Th2Cu [No. 140] was studied in PET-OMat-S (machine-learned potential), where its bulk modulus equals 65 GPa.
A film with its surfaces parallel to the (110) planes of disilicon dinitride oxide (thickness ≈ 9 Å, As substituted for the outermost N) was studied in GGA-PBEsol, where its ionization energy equals 5.51 eV.